Mn₂AgAl₃ [P4/mmm] by PBEsol+DMFT → highest long-lived on-site d-electron moment in the paramagnetic (PM) phase 2.455 μB, maximum equal-time d-shell moment 2.894 μB
(100) PdCuAsO surface [P4/nmm], 5.8 Å film by PBEsol+DMFT → highest long-lived on-site d-electron moment in the paramagnetic (PM) phase 0.330 μB, maximum equal-time d-shell moment 0.889 μB, quasiparticle mass enhancement 1.276
Ti₄VN₄ [I4/m], manganese at the vanadium position (Mn_{V}), 1 in 4 by PBEsol+DMFT → highest long-lived on-site d-electron moment in the paramagnetic (PM) phase 0.581 μB, maximum equal-time d-shell moment 1.916 μB
In₂Si₂O₇ (indium disilicate) [C2/m], cobalt at the indium position (Co_{In}), 1 in 6 by PBEsol+DMFT → highest long-lived on-site d-electron moment in the paramagnetic (PM) phase 3.771 μB, maximum equal-time d-shell moment 3.797 μB
LaRhPF [P4/nmm] by PBEsol+DMFT → highest long-lived on-site d-electron moment in the paramagnetic (PM) phase 0.097 μB, maximum equal-time d-shell moment 1.216 μB, quasiparticle mass enhancement 1.096
MnIrPtGa [I4̄m2] by PBEsol+DMFT → highest long-lived on-site d-electron moment in the paramagnetic (PM) phase 3.734 μB, maximum equal-time d-shell moment 3.872 μB
ordered Hf₀.₅Zr₀.₅Fe₂ [F4̄3m], manganese at the iron position (Mn_{Fe}), 1 in 16 by PBEsol+DMFT → highest long-lived on-site d-electron moment in the paramagnetic (PM) phase 1.230 μB, maximum equal-time d-shell moment 2.357 μB
TiVC [R3m] by PBEsol+DMFT → highest long-lived on-site d-electron moment in the paramagnetic (PM) phase 0.234 μB, maximum equal-time d-shell moment 1.822 μB, quasiparticle mass enhancement 1.224